Calculated properties

According to DD-PBE0 on HSE06 geometries, a pair made of C-site F and Si-site vanadium in 4H-silicon carbide (P63mc, no. 186) (4H polytype, charge 0, spin 1, on the hexagonal site of Si and the quasi-cubic site of C, about Cs symmetry, nucleus: C with 3 Si at 1.85 to 1.86 Å and 1 V at 1.99 Å, 1.99 Å from the atom with the most spin) has an isotropic ¹³C hyperfine coupling a of -12.1 MHz, an axial ¹³C hyperfine coupling b (A∥ = a + 2b) of -0.50 MHz and a net spin on the atom (in its Voronoi cell) of -0.014 electrons.